Simulation summary

Calculations on Ir on a lattice site in Mo (space group Im-3m, No. 229) with DFT-r2SCAN yield a relaxation volume (216-site supercell) of -1.4 Å³, a distance from the defect atom to the nearest Mo atom of 2.76 Å and a Bader charge of the Ir defect atom of -1.38 e.
With RPBE on rescaled r2SCAN geometries, we obtain for an unsupported Ø 0.61 nm nanowire with [110] axial orientation, made of ZrN (space group Fm-3m, No. 225) (8 atoms per repeat, as Zr4N4) a largest atomic magnetic moment of 0.37 μB, a lowest atomic magnetic moment (negative if opposed to the largest) of -0.37 μB and a net sum of the atomic magnetic moments (per 8-atom cell) of 0.00 μB.
With transition-state theory on rev-vdW-DF2//r2SCAN+rVV10, we obtain for the reaction O-[C3H9Si]* + GaCl3 → O-GaCl2* + [C3H9Si]Cl at a full inhibitor layer of (dimethylamino)trimethylsilane (bound by SiMe3(NMe2) + H* → SiC3H9* + C2H7N; 2.7 per nm²), less one molecule per cell, on a-Al<sub>2</sub>O<sub>3</sub> with an OH site density of 7.2 sites/nm² (1.11 nm² cell, gas at 10 Pa) (remark: not checked against measurements; one patch of a glass that a learned potential made; the slab has a lower form; with estimated vibrations) a log10 of the rate constant of the reaction from the adsorbed state in s⁻¹ (250 °C) of -5.7.
With transition-state theory on ωB97M(2)//PBE0-D3(BJ), we obtain for the gas-phase reaction Ti(OtBu)4 + HF → TiF(OtBu)3 + tBuOH (remark: not checked against measurements; the reactants first form a complex; the barrier from the reactants' complex may be much higher) a log10 of the rate per molecule in s⁻¹ under 100 Pa of the co-reactant (200 °C) of 3.9, a log10 of the rate per molecule in s⁻¹ under 100 Pa of the co-reactant (300 °C) of 3.5 and a log10 of the rate per molecule in s⁻¹ under 100 Pa of the co-reactant (400 °C) of 3.3.
With HSE06 ΔSCF on r2SCAN geometries, we obtain for Ag at the Ga position in InGaZnO<sub>4</sub> (space group P2/m, No. 10) (Ga and Zn ordered in rows, charge 0, atom: O with 1 Ga at 1.95 Å, 1 Ag at 2.02 Å and 2 Zn at 2.06 Å, 2.0 Å from the defect) (remark: such values missed their lab check) a core-level O 1s binding-energy shift (relative to the same site in the perfect crystal) of 0.50 eV and a core-level O 1s binding-energy shift (relative to the mean over O's sites in the perfect crystal) of 0.57 eV.
Calculations on Al at the Si position neighboring a missing N atom in β-Si<sub>3</sub>N<sub>4</sub> (charge +1, spin 1/2, on the N site with 3 Si at a mean 1.73 Å, about Cs symmetry, nucleus: N with 3 Si at 1.69 to 1.77 Å, 1.69 Å from the atom with the most spin) with PBEsol on HSE06 geometries (remark: this charge is never the stable one) yield an isotropic ¹⁴N hyperfine coupling a of 13.5 MHz, an axial ¹⁴N hyperfine coupling b (A∥ = a + 2b) of 2.30 MHz, a quadrupole coupling eQVzz/h of ¹⁴N of -1.92 MHz and a net spin on the atom (in its Voronoi cell) of 0.047 electrons.
Calculations on gaseous ReO3F (name: fluorotrioxorhenium) with ωB97M-V//ωB97X-D3(BJ) (remark: not checked against measurements) yield a vertical ionization energy of 12.61 eV, an adiabatic ionization energy of 12.25 eV and an adiabatic electron affinity of 1.94 eV.
With r2SCAN+rVV10 on r2SCAN geometries, we obtain for an extra K atom in amorphous SrTiO3 (charge +1, Fermi level at mid-gap, mean over cells' lowest sites) (remark: not checked against measurements; a learned potential made the glass) a solution energy (against bulk K) of -2.03 eV and a solution energy (against a free K atom) of -2.95 eV.
Calculations on the acidic hydrolysis of Si(OSiH<sub>3</sub>)<sub>3</sub>-NHSiH<sub>3</sub> (a SiON cluster model) at the Si-N bond by H<sub>3</sub>O⁺ in aqueous solution (3 further explicit waters, etchant at 1 mol/L, an alternative to the lowest path found, associative path) with PBE0-D3(BJ)/SMD//B3LYP-D4 (remark: this method missed its lab check; ωB97M-V's Si-N barriers are far below those from measured etch rates) yield a Gibbs energy barrier at 25 °C (largest rise from the reactants or any minimum reached first) of 59.5 kJ/mol.
Calculations on an In atom (bonded to 4 O; 3.72 Å from the defect) at an O vacancy holding one H (charge +1; as H on metal; the missing O was bonded to 2 In, 1 Ga and 1 Zn; nearest metals In at 2.1 Å, Ga at 2.1 Å, In at 2.2 Å, Zn at 2.4 Å and Zn at 3.4 Å) in non-crystalline In–Ga–Zn oxide with [In]:[Ga]:[Zn] = 4:1:1 with LAK on r2SCAN geometries (remark: such values missed their lab check, which had only other elements; a learned potential made the glass) yield a quadrupole coupling C_Q of ¹¹⁵In of -223 MHz.
With transition-state theory with Eckart tunneling on PW6B95-D3(BJ)//ωB97X-D3(BJ), we obtain for the MoO<sub>2</sub>F + SiH<sub>3</sub>F abstraction channel of the gas-phase MoO<sub>2</sub>F<sub>2</sub> + SiH<sub>3</sub> reaction (remark: not checked against measurements; a far lower saddle may exist; overstated, as the saddle lies below the reactants) a log10 of the rate constant in cm³ molecule⁻¹ s⁻¹ (100 °C, high-pressure limit) of -11.7, a log10 of the rate constant in cm³ molecule⁻¹ s⁻¹ (200 °C, high-pressure limit) of -12.1, a log10 of the rate constant in cm³ molecule⁻¹ s⁻¹ (300 °C, high-pressure limit) of -12.3 and a log10 of the rate constant in cm³ molecule⁻¹ s⁻¹ (400 °C, high-pressure limit) of -12.5.
With transition-state theory on optB88-vdW//r2SCAN+rVV10, we obtain for the reaction Mo(C6H6)2 → C12H11Mo* + H* (by C-H scission) on clean (110) facet of W (1.13 nm² cell, gas at 10 Pa) (remark: r2SCAN+rVV10 missed its lab check on sticking probabilities; a structure isn't fully relaxed; crowded by its periodic images) a log10 of the reaction probability per collision (250 °C) of 0.0.
Calculations on N at the O position in B1 MgO (charge +2, spin 1/2, about C2v symmetry, nucleus: Mg with 5 O at 2.01 to 2.11 Å and 1 N at 2.33 Å, 2.33 Å from the atom with the most spin, mean of 2 alike) with r2SCAN on HSE06 geometries (remark: this charge is never the stable one) yield a quadrupole coupling eQVzz/h of ²⁵Mg of 5.10 MHz and a net spin on the atom (in its Voronoi cell) of 0.020 electrons.
With r2SCAN+rVV10, we obtain for Si(nPr)Cl3 adsorbed on bare Co(0001) (coverage 1.19 per nm², intact) (remark: this method missed its lab check; at best metastable, as a reacted form is lower in r2SCAN+rVV10) an adsorption energy (negative if bound) of -0.81 eV.
With DFT-PBEsol, we obtain for pseudomorphic Rh on Ir(110) (remark: the same calculation in r2SCAN+rVV10 missed its lab check on wetting) an energy per atom to add monolayer 1 from the unstrained bulk metal (negative if it wets) of -0.35 eV, an energy per atom to add monolayer 2 from the unstrained bulk metal of 0.00 eV, an energy per atom to add monolayer 3 from the unstrained bulk metal of -0.01 eV, a change in surface energy from the first monolayer, against the bulk metal of -0.54 J/m², a binding energy per atom of the first monolayer against free atoms (positive if bound) of 7.02 eV and an energy per atom to bury the first monolayer under the substrate's top layer of 0.39 eV.
With HSE06 (partly with r2SCAN force constants) + T-matrix and Boltzmann transport, we obtain for O at the P position in zinc-blende AlP (charge +1, O relaxed off the site, no free-carrier scattering, 1e20 defects/cm³) (remark: the same calculation in r2SCAN missed its lab check on dopants that give free carriers; the defect's scattering is probably a little low) a lattice thermal conductivity at 300 K (with only the defect's force-constant change) of 49.7 W/(m K).
With ωB97M-V//ωB97X-D3(BJ), we obtain for gaseous C5F10O (name: perfluoro(3-methyl-2-butanone)) a vertical ionization energy of 11.72 eV, an adiabatic ionization energy of 11.16 eV and an adiabatic electron affinity of 1.53 eV.
Calculations on wurtzite Al0.67Sc0.33N with Hf on 4.17% of the cation sites and C on 4.17% of the anion sites (stress-free, one quasi-random Al30Sc16Hf2C2N46 cell) with DFT-r2SCAN (remark: the same calculation in r2SCAN+rVV10 missed its lab check) yield an optical permittivity perpendicular to c of 5.21 and an optical permittivity along c of 5.55.
Calculations on randomly placed Si atoms on Zr sites in ZrSi (space group Cmcm) (6.2 per 100 lattice sites, or 12% of the Zr sites) with r2SCAN on PBEsol geometries (remark: many defects may have changed form on relaxing; not fully relaxed) yield a rough share of the projected density of states at the Fermi level (on Zr) of 81 % and a rough share of the projected density of states at the Fermi level (on Si) of 19 %.
With a collision-limit estimate on PBE0-D3(BJ), we obtain for the gas-phase reaction AlH2(SiH3) → AlH2 + SiH3 (remark: not checked against measurements) a log10 of an upper bound on the high-pressure rate constant in s⁻¹ (200 °C) of -14.3, a log10 of an upper bound on the high-pressure rate constant in s⁻¹ (300 °C) of -8.9 and a log10 of an upper bound on the high-pressure rate constant in s⁻¹ (400 °C) of -5.2.
Calculations on the aqueous conversion of [Co(C2H4O7P2)(H2O)3]⁻ (octahedral, quintet, ligand bound by 1 alcohol O and 2 phosphoryl O, protonated at phosphoryl O) to [Co(C2H4O7P2)(H2O)2]⁻ (trigonal bipyramidal, quintet, ligand bound by 1 alcohol O and 2 phosphoryl O, protonated at phosphoryl O) (balanced by liquid water; ligand, in any protonation state: 1-hydroxyethane-1,1-diphosphonate) with ωB97M-V/SMD//B3LYP-D4 with no outer waters (remark: not checked against measurements; a ligand is largely a radical, so the oxidation state is only formal) yield a standard Gibbs energy change at 25 °C of 16.4 kJ/mol.
Calculations on Bi on a lattice site neighboring S on a lattice site in diamond cubic Si (space group Fd-3m, No. 227) (charge +1, atom: Bi with 3 Si at 2.63 Å and 1 S at 3.16 Å, part of the defect) with HSE06 ΔSCF on r2SCAN geometries (remark: such values missed their lab check, which had only other elements; one k-point can split like atoms by about 0.3 eV; the frozen core may make Bi's shifts too large) yield a core-level Bi 4f binding-energy shift (relative to Bi on Si's site at charge +1) of -0.77 eV.
Calculations on randomly placed interstitial H atoms in Ru (space group P63/mmc) (12.0 per 100 lattice sites, atoms at rest, averaged over directions) with LDA + Kubo-Greenwood on PBEsol geometries (remark: not checked against measurements) yield a residual resistivity of 3.3 μΩ cm and a residual resistivity per defect concentration of 0.28 μΩ cm per % of sites.
Calculations on the gas-phase dissociative ionization e⁻ + Si(NH2)(NMe2) → Si(NH2)⁺ + NMe2 + 2 e⁻ with CCSD(T)//ωB97X-D3(BJ) (remark: not checked against measurements) yield a thermochemical threshold energy at 0 K of 10.61 eV.